DFT results

We ran PBEsol on rhombohedral AsB5P3Sb [#160] (+1.8% shear strain between [1-100] and [0001]) and found that its energy relative to the unstrained cell is 1.545 meV/atom and its shear stress is 2.067 GPa. We ran HSE06 on orthorhombic scandium cobalt iridium boride (ScCoIr2B2) [#66] (-1% biaxial strain in the (010) plane) and found that its energy relative to the unstrained cell is 3.733 meV/atom and its mean in-plane stress, positive in tension is -4.957 GPa. When monoclinic CdHgMg2Te6Zn2 [#3] (+1.2% biaxial strain in the (001) plane) is calculated with PBEsol, the energy relative to the unstrained cell is 2.016 meV/atom and the mean in-plane stress, positive in tension is 0.938 GPa. When tetragonal AuLa2LiO2Te2 [#115] (+1.5% biaxial strain in the (001) plane) is calculated with r2SCAN, the energy relative to the unstrained cell is 3.573 meV/atom and the mean in-plane stress, positive in tension is 1.721 GPa. We ran PBEsol on trigonal ordered In0.5Al0.5P0.5As0.5 [#156] (-3% uniaxial strain along [1-100]) and found that its energy relative to the unstrained cell is 6.542 meV/atom and its uniaxial stress, positive in tension is -2.808 GPa. When 2H-AlCuO2 [#194] (+0.8% biaxial strain in the (10-10) plane) is calculated with PBEsol, the energy relative to the unstrained cell is 1.558 meV/atom and the mean in-plane stress, positive in tension is 3.760 GPa. When rhombohedral AlAsPSc [#160] (+0.5% biaxial strain in the (11-20) plane) is calculated with LDA, the energy relative to the unstrained cell is 0.415 meV/atom and the mean in-plane stress, positive in tension is 0.569 GPa. When tetragonal silver zinc indium oxide (AgZn2InO4) [#121] (-3% uniaxial strain along [110], other dimensions held) is calculated with r²SCAN+D4+SOC, the energy relative to the unstrained cell is 6.512 meV/atom and the uniaxial stress, positive in tension is -5.142 GPa. When monoclinic lead cadmium tin selenide (PbCdSn2Se4) [#10] (+0.75% uniaxial strain along [100]) is calculated with HSE06, the energy relative to the unstrained cell is 0.224 meV/atom and the uniaxial stress, positive in tension is 0.393 GPa. We ran PET-OMAD-S (machine-learned potential) on monoclinic ordered Cd0.25Zn0.75S0.75Te0.25 [#8] (+3% uniaxial strain along [100]) and found that its energy relative to the unstrained cell is 4.488 meV/atom and its uniaxial stress, positive in tension is 2.122 GPa. We ran r2SCAN on Ag2CdSiSeTe3 [Cm] (-3.6% biaxial strain in the (100) plane) and found that its energy relative to the unstrained cell is 17.16 meV/atom and its mean in-plane stress, positive in tension is -2.473 GPa. We ran vdW-DF-cx on orthorhombic potassium aluminum phosphide (K3AlP2) [#72] (+1.6% biaxial strain in the (001) plane) and found that its energy relative to the unstrained cell is 2.129 meV/atom and its mean in-plane stress, positive in tension is 0.722 GPa. When rhombohedral magnesium zinc oxide (Mg5ZnO6) [#155] (-0.5% biaxial strain in the (0001) plane) is calculated with rigid-ion Morse (force field), the energy relative to the unstrained cell is 0.479 meV/atom and the mean in-plane stress, positive in tension is -1.379 GPa. When Tl2HgSiSe4 [I-42m] (-1.5% biaxial strain in the (100) plane) is calculated with PBEsol, the energy relative to the unstrained cell is 2.206 meV/atom and the mean in-plane stress, positive in tension is -0.914 GPa. We ran LDA on orthorhombic Al3N2P [#44] (+0.8% biaxial strain in the (001) plane) and found that its energy relative to the unstrained cell is 0.936 meV/atom and its mean in-plane stress, positive in tension is 1.490 GPa. When monoclinic In2SnBi2 intermetallic [#12] (+1% biaxial strain in the (100) plane, other dimensions held) is calculated with r2SCAN, the energy relative to the unstrained cell is 1.833 meV/atom and the mean in-plane stress, positive in tension is 0.909 GPa. When Sr2Ge [Fm-3m] (-0.5% uniaxial strain along [111]) is calculated with SevenNet-0 (machine-learned potential), the energy relative to the unstrained cell is 0.039 meV/atom and the uniaxial stress, positive in tension is -0.066 GPa. When Ga2AlNP2 [I-4m2] (+3% uniaxial strain along [001]) is calculated with PBEsol, the energy relative to the unstrained cell is 4.977 meV/atom and the uniaxial stress, positive in tension is 3.273 GPa. When trigonal ordered Ga0.25Al0.75As0.75Sb0.25 [#156] (+2.4% biaxial strain in the (0001) plane) is calculated with r2SCAN, the energy relative to the unstrained cell is 13.14 meV/atom and the mean in-plane stress, positive in tension is 3.444 GPa. We ran r2SCAN on tetragonal Li2SiSrTe4 [#121] (+1.6% biaxial strain in the (001) plane) and found that its energy relative to the unstrained cell is 2.226 meV/atom and its mean in-plane stress, positive in tension is 0.729 GPa. We ran PBEsol on monoclinic BBiS4Sr [#12] (-2.4% biaxial strain in the (100) plane) and found that its energy relative to the unstrained cell is 8.161 meV/atom and its mean in-plane stress, positive in tension is -2.605 GPa. We ran PBEsol on MgSbSe2I [C2/m] (+0.8% uniaxial strain along [100]) and found that its energy relative to the unstrained cell is 0.218 meV/atom and its uniaxial stress, positive in tension is 0.327 GPa. We ran r2SCAN on monoclinic potassium thallium indium bromide (K2Tl3InBr6) [#5] (+1.5% biaxial strain in the (001) plane, other dimensions held) and found that its energy relative to the unstrained cell is 1.931 meV/atom and its mean in-plane stress, positive in tension is 0.543 GPa. When monoclinic ordered Sn0.75Ge0.25Se [#6] (-0.75% uniaxial strain along [010]) is calculated with rVV10, the energy relative to the unstrained cell is 0.208 meV/atom and the uniaxial stress, positive in tension is -0.328 GPa.